First-principles data

r2SCAN+rVV10 run on amorphous SiO2 with 4.1 OH per nm², reaction O-[C8H11O2Si]* + HfCp(NMe2)3 → O-Hf(C5H5)(NMe2)2* + [C8H11O2Si]NMe2 (HfCp(NMe2)3 = (cyclopentadienyl)tris(dimethylamido)hafnium) at a full inhibitor layer of trimethoxy(phenyl)silane (bound by SiPh(OMe)3 + H* → SiC8H11O2* + CH4O; 2.1 per nm²), less one molecule per cell,, 1.45 nm² cell (remark: not checked against measurements; an unconfirmed saddle; one patch of a glass that a learned potential made; the reference layer relaxed to a lower form; the slab has a lower form) finished: E_TS relative to the separated reactants = 0.69 eV, activation energy from the adsorbed state = 1.78 eV
optB88-vdW//r2SCAN+rVV10 run on Ru(0001) (clean surface), reaction Ru(tmm)(CO)3 → C7H5O3Ru* + H* (by C-H scission; Ru(tmm)(CO)3 = tricarbonyl(trimethylenemethane)ruthenium) at a full inhibitor layer of trimethoxy(propyl)silane (bound by Si(nPr)(OMe)3 → SiC6H15O3* + ½ H2; 1.9 per nm²), 1.57 nm² cell (remark: not checked against measurements; an unconfirmed saddle; the inhibitors move aside, over an unknown barrier) finished: E_TS relative to the separated reactants = 0.27 eV, activation energy from the adsorbed state = 0.92 eV, ΔE_TS, inhibited minus uninhibited surface, each at its best site = 2.99 eV